Calculations on a Ni atom (in C5H7NiO2; bonded to 2 O, and to 2 O of the surface) of the adsorbed product of the step O-H* + Ni(acac)2 → O-Ni(acac)* + Hacac on α-cristobalite SiO₂ (101) with silanol number αOH = 4.9 nm⁻² (single silanols) (adsorbed at an areal density of 0.61/nm²) with r²SCAN+rVV10 (remark: the product may have lower forms) yield a shortest Ni–O bond length of 1.91 angstrom, a maximum Ni–O bond length of 1.93 angstrom, a minimum Ni–O bond distance to the substrate of 1.83 angstrom, a max. Ni-O bond length (adsorbate-substrate) of 2.09 angstrom and a height h above the top non-H atom of the adsorbate-free slab of 0.9 angstrom.